Calculations on substitutional Zr on the Sc site in MgScNiCu (space group F4̄3m) (1 in 8) with HSE yield a DOS near E_F (about ±0.4 eV) of 0.530 states/eV per atom.
Calculations on SnSTe (space group P2₁/m) with rVV10 yield a DOS near E_F (about ±0.4 eV) of 0.323 states/eV per atom.
With r²SCAN, we obtain for Y₃ScRu₆Ni₂ (space group R3m) a DOS near E_F (about ±0.4 eV) of 0.794 states/eV per atom and a formation energy referenced to the R3̄m phases of Sc₂Ru₃Ni and Y₂Ru₃Ni of 6.375 meV atom⁻¹.
Calculations on L12 VCo₃ with rev-vdW-DF2 yield a DOS near E_F (about ±0.4 eV) of 1.011 states/eV per atom.
Calculations on substitutional Ir on the Ta site in D022 TaPd₃ (space group I4/mmm) (1 in 9) with GGA-PBEsol yield a DOS near E_F (about ±0.4 eV) of 0.461 states/eV per atom.
Calculations on substitutional Sr on the La site (3-fold site) in La₇Pt₂Te₂ (space group Imm2) (1 in 21) with vdW-DF3-opt2 yield a DOS near E_F (about ±0.4 eV) of 1.060 states/eV per atom.
Calculations on neutral La on the In site in MgLaZn₂In (space group I4̄m2) (25-atom cell) with HSE12s yield a DOS near E_F (about ±0.4 eV) of 0.429 states/eV per atom.
With HSE, we obtain for a neutral P interstitial in alpha-WP₂ (36-atom cell) a DOS near E_F (about ±0.4 eV) of 0.218 states/eV per atom.